Calculated properties

Crystal & Space group & System & Functional & Remark & Result \\
\hline
triclinic CrPtF₆ & P1̄, triclinic & NM calculation & HISS & doubtful: it includes the strain energy of another functional's geometry & energy relative to the FM-initialized state 2933 meV per Cr atom \\
rhombohedral Na₂CdMnCl₆ & R3, rhombohedral & - & DFT (PBEsol) & - & highest spin magnetic moment among all atomic sites 4.399 μB; magneto-crystalline anisotropy energy per atom (positive values indicate an easy axis) -0.002 meV/atom; K_u -0.012 MJ/m³; orbital moment m_orb of the most strongly magnetic element 0.003 μB \\